Computed values

When Na1 O3 (P21, #4) (at a pressure of 20 GPa) is calculated with optB88-vdW, the computed energy band gap is 0.00 eV.
When Ge1 Ta1 (Cmcm, #63) is calculated with MS-B86bl, the enthalpy of formation is -0.10 eV per atom.
We ran rigid-ion Morse (force field) on ilmenite-type MgGeO3 (R-3, #148) (-2% uniaxial deformation along [0001]) and found that its ΔE vs. the undeformed cell is 3.456 meV per atom and its longitudinal stress in uniaxial tension (+) or compression (−) is -5.604 GPa.
We ran DFT-LDA on Au1 La1 Si2 (R-3m, #166) (at the lattice parameters of LaRhSi2) and found that its average DOS within approximately ±0.2 eV of the Fermi level is 0.179 states/eV per atom and its avg. Fermi velocity vF is 4.920 10⁵ m/s.